First-principles data

When W6O15N [Pmma] is calculated with r²SCAN, the lowest plasma energy ħω_p over all polarisations is 1.05 eV, the intermediate-to-maximum principal plasma frequency ratio is 0.28, the flat-surface absorptance averaged over the solar spectrum is 59 %, the luminous transmittance in daylight (200 nm film) is 15 %, the Q_LSP (−ε′/ε″) at 555 nm is 0.00 and the reflectance (555 nm) is 26 %.
When monoclinic As2Te2Se [P21/c, No. 14] (temperature: 600, bands: hse06, carriers: electrons, doping: 19) is calculated with AMSET without the carriers' screening of phonons (r2SCAN's bands fitted to HSE06's, with spin-orbit coupling), the n-type Seebeck coefficient S (10¹⁹ cm⁻³, 600 K, AMSET) is -397 μV K⁻¹, the AMSET-calculated power factor (PF) at 600 K, maximised over electron concentration is 26.0 μW/(cm K²), the AMSET-calculated best-axis power factor (PF) at 600 K, maximized over electron concentration is 33.4 μW/(cm K²), the n-type power factor anisotropy at 600 K (AMSET, best-axis peak over worst-axis value at the same doping) is 1.8 and the maximum figure of merit zT under electron doping at 600 K using an assumed lattice thermal conductivity is 1.04.
We ran r²SCAN on the hexagonal Rh-Al-Bi compound Rh3AlBi2(11-21) surface [P63/mcm, No. 193] and found that its work function is 4.15 eV.
We ran r2SCAN, from the Fermi surface on monoclinic KTa2RuTe3 (potassium tantalum ruthenium telluride) [Pm, No. 6] and found that its average plasma frequency is 0.72 eV.
When tetragonal Hf-Ru-Ir-Ga compound HfRu2Ir2Ga3 [P-4m2, No. 115] is calculated with r2SCAN+rVV10, the bulk elastic modulus is 242 GPa.
When rhombohedral Rb10Pt9S14 (rubidium platinum sulfide) [R3m, No. 160] is calculated with r²SCAN, the formation enthalpy is -0.89 eV atom⁻¹.
We ran HSE06, on the structure from r2SCAN+U, of the electrons alone, at long wavelengths on monoclinic YTiO3 (yttrium titanium oxide) [P21, No. 4] and found that its refractive index from the HSE06 hybrid functional is 2.445 and its Δn (HSE06) is 0.613.
We ran r2SCAN+rVV10 on the tetragonal ordered In0.25Al0.75As(110) surface [I-42m, No. 121] and found that its surface formation energy is 0.91 J m⁻².